According to SevenNet-l3i5+D3(BJ) (machine-learned potential), magnesium tantalum niobium oxide (MgTaNbO6) in P-421m ((100) in-plane biaxial strain of -3%) has an atomic volume of 11.3 Å^3/atom.